| Compound | Symmetry | Case | Theory | Lattice constant a [Å] | Lattice parameter b [Å] | c-axis length [Å] | Mean distance between the dopant and its 6 nearest neighbours [Å] | Relative variation of the volume per atom [%] |
|---|---|---|---|---|---|---|---|---|
| orthorhombic tantalum niobium tungsten sulfide TaNbW2S8 | Pmm2 | Sb atom occupying a W lattice site (site 2 of 2), 1 in 4 | PBE+D3(BJ) | 3.305 | 11.97 | 5.691 | 2.592 | 3.957 |